Simulation summary

FeMnSe2 (P-4m2)
functional: r²SCAN+rVV10 shifted to the HSE06 gap
ordinary refractive index at 589 nm: 3.26
index of refraction for c-polarized light (589 nm): 2.60

LiNa2AsSe4 (I-4)
functional: r²SCAN+rVV10 shifted to the HSE06 gap
ordinary refractive index at 589 nm: 2.61
index of refraction for c-polarized light (589 nm): 2.47